With r2SCAN+rVV10, we obtain for triclinic C18H12F4I2N2 (space group P-1, triclinic) a nearest neighbours (C–H) of 1.08 Å, a nearest neighbours (C–N) of 1.33 Å, a nearest neighbours (C–F) of 1.34 Å, a nearest neighbours (C–C) of 1.38 Å and a nearest neighbours (C–I) of 2.12 Å.
With r2SCAN+rVV10, we obtain for TiV2Te6 (space group P-1) a nearest neighbours (V–Te) of 2.64 Å and a nearest neighbours (Ti–Te) of 2.73 Å.
With r2SCAN+rVV10, we obtain for monoclinic SiP4H8 (space group P21/c, monoclinic) a nearest neighbours (P–H) of 1.42 Å and a nearest neighbours (Si–P) of 2.26 Å.
With r²SCAN, we obtain for orthorhombic Ca5Si2As6 (space group Pbam, orthorhombic) a nearest neighbours (Si–As) of 2.32 Å and a nearest neighbours (Ca–As) of 2.91 Å.
With r2SCAN+U, we obtain for trigonal NaBaCeCl6 (sodium barium cerium chloride) (space group P-31c, trigonal) a nearest neighbours (Ce–Cl) of 2.77 Å, a nearest neighbours (Na–Cl) of 2.80 Å and a nearest neighbours (Ba–Cl) of 3.09 Å.
With r²SCAN, we obtain for monoclinic Hf2AuAl2 intermetallic (space group C2/m, monoclinic) a nearest neighbours (Au–Al) of 2.49 Å and a nearest neighbours (Hf–Al) of 2.81 Å.
With r²SCAN, we obtain for Ti4AlSi7 (space group I-4m2) a nearest neighbours (Si–Si) of 2.40 Å, a nearest neighbours (Al–Si) of 2.52 Å and a nearest neighbours (Ti–Si) of 2.57 Å.
Calculations on hexagonal Y6AlTe2 (yttrium aluminum telluride) (space group P-62m, hexagonal) with r2SCAN+rVV10 yield a nearest neighbours (Y–Al) of 2.95 Å and a nearest neighbours (Y–Te) of 3.16 Å.
Calculations on triclinic Fe2Ti3Nb(PO4)6 (space group P1, triclinic) with r2SCAN+U yield a nearest neighbours (P–O) of 1.50 Å, a nearest neighbours (Ti–O) of 1.88 Å, a nearest neighbours (Nb–O) of 1.97 Å and a nearest neighbours (Fe–O) of 2.15 Å.
Calculations on monoclinic Rb2TcCl4F2 (space group C2/m, monoclinic) with r2SCAN+rVV10 yield a nearest neighbours (Tc–F) of 1.94 Å, a nearest neighbours (Tc–Cl) of 2.36 Å and a nearest neighbours (Rb–F) of 2.80 Å.
With r²SCAN, we obtain for rhombohedral Ir2Cu3 intermetallic (space group R-3m, rhombohedral) a nearest neighbours (Cu–Cu) of 2.51 Å and a nearest neighbours (Ir–Cu) of 2.64 Å.
Calculations on KTlCuBr4 (space group P21/m) with r2SCAN+rVV10 yield a nearest neighbours (Cu–Br) of 2.34 Å, a nearest neighbours (K–Br) of 3.22 Å and a nearest neighbours (Tl–Br) of 3.26 Å.
With r²SCAN, we obtain for tetragonal Pb12Ta9O20F29 (space group I4/m, tetragonal) a nearest neighbours (Ta–O) of 1.87 Å, a nearest neighbours (Ta–F) of 1.95 Å and a nearest neighbours (Pb–F) of 2.29 Å.
Calculations on monoclinic C9H5N2NiS2 (space group C2/c, monoclinic) with r2SCAN+rVV10 yield a nearest neighbours (C–H) of 1.08 Å, a nearest neighbours (C–N) of 1.16 Å, a nearest neighbours (C–C) of 1.38 Å, a nearest neighbours (C–S) of 1.72 Å and a nearest neighbours (Ni–C) of 2.06 Å.
With r2SCAN+rVV10, we obtain for triclinic C7H6Cl2N2S (space group P-1, triclinic) a nearest neighbours (H–N) of 1.01 Å, a nearest neighbours (C–H) of 1.08 Å, a nearest neighbours (C–N) of 1.33 Å, a nearest neighbours (C–C) of 1.39 Å, a nearest neighbours (C–S) of 1.70 Å and a nearest neighbours (C–Cl) of 1.72 Å.
Calculations on tetragonal La2NiCu3Ge4 (lanthanum nickel copper germanide) (space group P-4m2, tetragonal) with r²SCAN yield a nearest neighbours (Cu–Ge) of 2.44 Å, a nearest neighbours (Ni–Ge) of 2.44 Å and a nearest neighbours (La–Ni) of 3.22 Å.
Calculations on monoclinic Ba5Sr2Ca5 intermetallic (space group C2/m, monoclinic) with r²SCAN yield a nearest neighbours (Ca–Ca) of 3.93 Å, a nearest neighbours (Ba–Ca) of 4.03 Å, a nearest neighbours (Ba–Ba) of 4.07 Å and a nearest neighbours (Sr–Ca) of 4.07 Å.
With r²SCAN, we obtain for monoclinic Yb2ScSbO6 (space group P21/c, monoclinic) a nearest neighbours (Sb–O) of 2.02 Å, a nearest neighbours (Sc–O) of 2.12 Å and a nearest neighbours (Yb–O) of 2.31 Å.
Calculations on monoclinic NpO2(SO4) (space group P21/c, monoclinic) with r²SCAN yield a nearest neighbours (S–O) of 1.47 Å and a nearest neighbours (Np–O) of 1.73 Å.
With r2SCAN+rVV10, we obtain for monoclinic C6H13NO4 (space group P2/c, monoclinic) a nearest neighbours (H–N) of 1.04 Å, a nearest neighbours (C–H) of 1.09 Å, a nearest neighbours (H–O) of 1.21 Å and a nearest neighbours (C–O) of 1.23 Å.
With r2SCAN+U, we obtain for monoclinic Li4Co3Mn(PO4)4 (space group Pm, monoclinic) a nearest neighbours (P–O) of 1.52 Å, a nearest neighbours (Co–O) of 2.06 Å, a nearest neighbours (Li–O) of 2.07 Å and a nearest neighbours (Mn–O) of 2.11 Å.
Calculations on tetragonal SrPd2InSn intermetallic (space group P4/nmm, tetragonal) with r²SCAN yield a nearest neighbours (Pd–Sn) of 2.64 Å, a nearest neighbours (Pd–In) of 2.74 Å and a nearest neighbours (Sr–Pd) of 3.49 Å.
Calculations on Cs2NaMoCl6 double perovskite (space group Fm-3m) with r2SCAN+U+rVV10 yield a nearest neighbours (Mo–Cl) of 2.47 Å, a nearest neighbours (Na–Cl) of 2.72 Å and a nearest neighbours (Cs–Cl) of 3.67 Å.
Calculations on triclinic C26H24Cl6Ga2P2 (space group P-1, triclinic) with r2SCAN+rVV10 yield a nearest neighbours (C–H) of 1.08 Å, a nearest neighbours (C–C) of 1.39 Å, a nearest neighbours (C–P) of 1.79 Å and a nearest neighbours (Ga–Cl) of 2.17 Å.
Calculations on monoclinic Ba5Ga4 intermetallic (space group C2/m, monoclinic) with r²SCAN yield a nearest neighbours (Ga–Ga) of 2.48 Å and a nearest neighbours (Ba–Ga) of 3.37 Å.
Calculations on BaCdS2 (space group Pnma) with r2SCAN+rVV10 yield a nearest neighbours (Cd–S) of 2.50 Å and a nearest neighbours (Ba–S) of 3.14 Å.
Calculations on rhombohedral Nb2Ru3Si2 (niobium ruthenium silicide) (space group R3m, rhombohedral) with r²SCAN yield a nearest neighbours (Nb–Ru) of 2.52 Å and a nearest neighbours (Ru–Si) of 2.54 Å.
Calculations on monoclinic NaIn3I8 (sodium indium iodide) (space group C2/m, monoclinic) with r2SCAN+rVV10 yield a nearest neighbours (In–I) of 2.71 Å and a nearest neighbours (Na–I) of 3.11 Å.
With r²SCAN, we obtain for CaMgCu4 (space group F-43m) a nearest neighbours (Cu–Cu) of 2.52 Å, a nearest neighbours (Ca–Cu) of 2.98 Å and a nearest neighbours (Mg–Cu) of 2.98 Å.
Calculations on hexagonal YPtZn intermetallic (space group P-62m, hexagonal) with r²SCAN yield a nearest neighbours (Pt–Zn) of 2.64 Å and a nearest neighbours (Y–Pt) of 2.93 Å.
Calculations on orthorhombic K2CaZnBi2 intermetallic (space group Ibam, orthorhombic) with r2SCAN+rVV10 yield a nearest neighbours (Zn–Bi) of 2.90 Å, a nearest neighbours (Ca–Bi) of 3.14 Å and a nearest neighbours (K–Bi) of 3.46 Å.
With r2SCAN+U, we obtain for Fr2KMnF6 (space group I4/mmm) a nearest neighbours (Mn–F) of 1.88 Å, a nearest neighbours (K–F) of 2.59 Å and a nearest neighbours (Fr–F) of 3.19 Å.